We ran PW91 on a neutral Te vacancy (3-fold site) in a sheet of Sb2Te3 (under -2% of biaxial strain in its plane, 45-atom cell) and found that its E_vac − E_CBM is 4.09 eV.

When a (10-10) surface slab of In5Mg (thickness ≈ 10 Å, indexed as {11-20} in the underlying hexagonal cell, Al substituted for the outermost In) is calculated with PBE, the work function φ is 4.06 eV.

We ran PBEsol on rhombohedral SnHfCd2O6 in R3 and found that its m_e* is 0.26 mₑ.

When a freestanding sheet of monoclinic CoCdCl4 in C2/m (thickness of 2 layers) is calculated with rev-vdW-DF2, the cleaving energy is 0.22 J/m².

We ran rVV10 on monoclinic WSeTe in Cm and found that its a is 28.29 angstrom, its lattice parameter b is 3.472 angstrom and its c lattice constant is 6.005 angstrom.

When Cl substituting for Se in ZrTiS3Se in P3m1 (1 in 4) is calculated with LDA (remark: doubtful: it includes the strain energy of another functional's geometry), the substitution energy is -1.13 eV.

When rhombohedral CSi3 in R3m is calculated with PBEsol, the a is 3.292 angstrom and the c lattice constant is 18.05 angstrom.

When rhombohedral GaBN2(11-20) in R3m (d_slab = 4.3 Å) is calculated with PET-OMat-S (machine-learned potential), the surface formation energy is 1.15 J/m².

We ran r2SCAN on the point defect Ga_Sc in monoclinic Sc2YN3 in C2/m (1 of 10 replaced) (remark: doubtful: it includes the strain energy of another functional's geometry) and found that its substitution energy is 4.60 eV.

Measurements on HfSiO4 (amorphous) find a band gap of 6.0 eV. When zircon-type hafnium(IV) silicate is calculated with r2SCAN, the calculated VBM–CBM gap is 6.00 eV.

When the (10-10) surface of rhombohedral nickel monoaluminide (NiAl) in R-3m (d_slab = 3.9 Å) is calculated with PBE, the electronic density of states near the Fermi level (within about 0.2 eV) is 0.696 states/eV per atom.

We ran LDA on monoclinic Ge2Sb2Se3S2 in Cm and found that its mean separation ⟨d⟩ between selenium and its 4 closest neighbors is 2.763 angstrom and its mean separation ⟨d⟩ between sulfur and its 4 closest neighbors is 2.692 angstrom.